Calculated properties

NbMn₂Ga in No. 225
functional: r2SCAN+rVV10
mean density of states in a window of roughly ±0.2 eV centred on E_F: 0.605 states/eV per atom
mean Fermi velocity ⟨v_F⟩: 4.025 10⁵ m/s
DOS spin polarization near E_F: 1.87 %
maximum local spin moment: 3.424 μB

Ru₃ZnSi₂ in No. 123, under 3 GPa
functional: DFT (PBEsol)
mean density of states in a window of roughly ±0.2 eV centred on E_F: 0.623 states/eV per atom

FeCo₈ in No. 139, under uniaxial strain of +0.8% in the [100] direction
functional: DFT (PBEsol)
mean density of states in a window of roughly ±0.2 eV centred on E_F: 1.053 states/eV per atom
DOS spin polarization near E_F: -69.48 %
maximum local spin moment: 2.549 μB
strain energy E_s: 0.551 meV/atom
σ_uniaxial (tensile > 0): 2.193 GPa

MgAuZn₂Ge in No. 107
functional: r2SCAN meta-GGA
mean density of states in a window of roughly ±0.2 eV centred on E_F: 0.298 states/eV per atom

PtPd2Zn6 in C2/m, -2.25% biaxial strain in the (001) plane, other dimensions held
functional: DFT-LDA
mean density of states in a window of roughly ±0.2 eV centred on E_F: 0.255 states/eV per atom

Ta4C3P in R-3m
functional: r2SCAN meta-GGA
mean density of states in a window of roughly ±0.2 eV centred on E_F: 0.367 states/eV per atom

Y3C in R-3m, at 1.5 GPa
functional: LAK
mean density of states in a window of roughly ±0.2 eV centred on E_F: 1.048 states/eV per atom
mean Fermi velocity ⟨v_F⟩: 1.856 10⁵ m/s

FeCo₂Ir₂ZnGa₂ in No. 99
functional: r2SCAN meta-GGA
mean density of states in a window of roughly ±0.2 eV centred on E_F: 0.362 states/eV per atom
DOS spin polarization near E_F: -23.23 %
maximum local spin moment: 3.119 μB

NiCuGaAl in No. 216
functional: SCAN
mean density of states in a window of roughly ±0.2 eV centred on E_F: 0.217 states/eV per atom
mean Fermi velocity ⟨v_F⟩: 10.98 10⁵ m/s

Sr2PtHg in R3m
functional: optB86b-vdW
mean density of states in a window of roughly ±0.2 eV centred on E_F: 0.578 states/eV per atom

CuBi in No. 51
functional: vdW-DF2
mean density of states in a window of roughly ±0.2 eV centred on E_F: 0.348 states/eV per atom

FePt₂Ni in No. 123, (001) in-plane biaxial strain of +0.75%
functional: LDA (VWN)
mean density of states in a window of roughly ±0.2 eV centred on E_F: 0.982 states/eV per atom
mean Fermi velocity ⟨v_F⟩: 2.950 10⁵ m/s
DOS spin polarization near E_F: -56.05 %
maximum local spin moment: 3.110 μB